Within r2SCAN, RbLiCdO$_{2}$ in P3m1 is found to have a ΔH$_{f}$ of -1.42 eV atom⁻¹.
Within r2SCAN, Ba5Bi2OS in P4/mmm is found to have a V/N of 37.6 Å^3/atom.
Within PBEsol, BaSr3Zn2 in P4mm is found to have a stiffness matrix element C33 of 30.86 GPa, a stiffness matrix element C44 of 12.61 GPa, a Poisson's ratio (Hill) of 0.213, an isotropic aggregate V$_{P}$ of 3.027 km/s, an isotropic aggregate V$_{S}$ of 1.827 km/s and a Debye temperature (elastic) of 181.3 K.
CsRbMg$_{3}$SiAs$_{4}$ in P2 (shear strain of +3% between the [010] and [100] directions) was studied in PBEsol, where its calculated electronic band gap equals 1.05 eV.
NbW$_{5}$ in P-3m1 was studied in HSE06, where its calculated electronic band gap equals 0.00 eV.
Within r2SCAN, CsRbGeBr$_{4}$ in I4mm is found to have an electron effective mass m* of 0.20 m_0.
Cs₂Rb₂HFBr₂ in P2/m was studied in EV93, where its electron effective mass m* equals 0.98 m_0.
Within OFR2, LuSc$_{3}$S$_{4}$F$_{4}$ in I4mm (+2.25% biaxial strain parallel to (110)) is found to have a calculated E$_{g}$ (direct) of 0.828 eV.